DFT (r2SCAN) predicts that the (111) surface plane of gamma′-PdFe3N (a half layer of N termination above Fe3Pd) has a work function φ of 5.2 eV.
DFT (r2SCAN) gives the (212) surface of Ag2BiS3 [P-1] (ending in S (out of Ag2BiS3) over Ag2BiS3) a work function φ of 5.4 eV.
DFT (r2SCAN) gives the (10-12) surface plane of Fe3Zr2Si [P63/mmc] (Zr termination above 2 Fe, Zr and Fe) a work function φ of 3.4 eV.
DFT (r2SCAN) gives the (10-12) surface plane of Zr3C2N [P-3m1] (Zr3C2N termination above Zr3C2N) a work function φ of 3.0 eV.